DFT results

| Compound | Symmetry | Case | Theory | Remark | Volume [Å³/atom] |
|---|---|---|---|---|---|
| InSn | P4/nmm | 4 + 4 superlattice | PET-OMat-S (machine-learned potential) | doubtful: it relaxed to a cell whose proportions differ from the given one's by over 8% | 28.1 |